| compound | space group | functional | calculated Eg [eV] |
|---|---|---|---|
| As1 P1 Sb2 Sr6 | Pmm2 | DD-RSH-CAM | 1.44 |
| Au1 In3 Ti4 | P4/mmm | DFT (PBEsol) | 0.00 |